DFT results

RPBE on r2SCAN+rVV10 geometries run on one Mg atom on suspended single-layer 1H-MoSe₂ with one O substituting for Se on the upper side (remark: the same calculation in r2SCAN+rVV10 missed its lab check) finished: binding energy at the most stable site, relative to the free atom (positive = bound) = 0.56 eV, relative energy of the permeation transition state (reference: isolated atom) = 3.46 eV, most favorable site energy, adatom on the perfect sheet as reference = -0.55 eV, energy change from an adatom on the pristine sheet to the transition state for crossing the sheet = 3.47 eV
r2SCAN+rVV10 run on graphene (free-standing) with a divacancy whose 4 rim atoms are N instead of C, plus one Cl atom (remark: barely checked against measurements; a lower site may be missing) finished: binding energy at the most stable site (relative to the free atom, positive if bound) = 0.79 eV, deepest-site energy referenced to half the gas-phase Cl₂ energy, negative if favorable = 0.50 eV, lowest-energy-site energy relative to adsorption on the pristine layer = 0.10 eV
PBEsol on rescaled r2SCAN geometries run on Cu in Fm3̄m, #225, substitutional Co-F pair (both on Cu sites), 108-site supercell, 4.61 Å apart on lattice sites 4.37 Å apart, no shared host neighbours (remark: the same calculation in r2SCAN missed its lab check on indium's pairs in Cu and Ag) finished: binding energy Eb (positive values indicate an attractive interaction) = 0.022 eV
rev-vdW-DF2 on r2SCAN+rVV10 geometries run on one Pb atom on free-standing monolayer 1H-WSe2 with two neighbouring empty Se columns (remark: the same calculation in r2SCAN+rVV10 missed its lab check) finished: binding energy at the most stable site, relative to the free atom (positive = bound) = 3.28 eV, relative energy of the permeation transition state (reference: isolated atom) = -1.00 eV, most favorable site energy, adatom on the perfect sheet as reference = -2.34 eV, energy change from an adatom on the pristine sheet to the transition state for crossing the sheet = -0.06 eV
PBEsol on rescaled r2SCAN geometries run on NiSi in Pnma, #62, complex of substitutional Pt_Ni with off-centre C_Ni, MnP-type lattice, 96-site supercell, 3.37 Å apart on sites 2.69 Å apart, with 1 host neighbour(s) in common, C next to 4 Si and 1 Ni (remark: not checked against measurements; may include binding to the vacancy beside C; the interaction reaches far, so further shells and periodic images may matter) finished: binding energy Eb (positive values indicate an attractive interaction) = -0.088 eV
RPBE on rescaled r2SCAN geometries run on Rh in Fm3̄m, #225, substitutional-interstitial Cu-N pair (Cu on the Rh site), 108-site cell, d_pair = 4.26 Å, 1 host neighbor in common, CN(N–Rh) = 6 (remark: not checked against measurements) finished: binding energy Eb (positive values indicate an attractive interaction) = 0.030 eV
r²SCAN run on copper dialuminide in I4/mcm, #140, defect pair of interstitial oxygen and off-center chlorine substituting for aluminum, θ phase structure, 96-site supercell (remark: not checked against measurements; the lone Cl has another site of nearly the same energy; may include binding to the vacancy beside Cl) finished: binding energy Eb in the most energetically favorable arrangement identified (positive values indicate attraction) = 0.299 eV
r²SCAN run on Ru in P6₃/mmc, #194, substitutional-interstitial Cu-B pair (Cu on the Ru site), 96-site cell, d_pair = 4.49 Å, 1 host neighbor in common, CN(B–Ru) = 6 (remark: not checked against measurements) finished: binding energy Eb (positive values indicate an attractive interaction) = 0.052 eV